3R-molybdenum disulfide, H_i, at the allowed chemical potentials that minimize its formation energy
functional: r2SCAN+rVV10 with HSE06 band edges
formation energy (charge +1, Fermi level at VBM): 1.35 eV
formation energy (charge 0, Fermi level at VBM): 2.29 eV
formation energy (charge -1, Fermi level at VBM): 3.44 eV

(1 0 1) cuprous oxide surface [I4_1/amd], outermost layer Cu, subsurface Cu and O, from the bulk band edges
functional: HSE06
electron affinity: 4.32 eV
experimental value: Cu2O (cuprite, Pn-3m): electron affinity 3.1 eV (300 K, approximate value)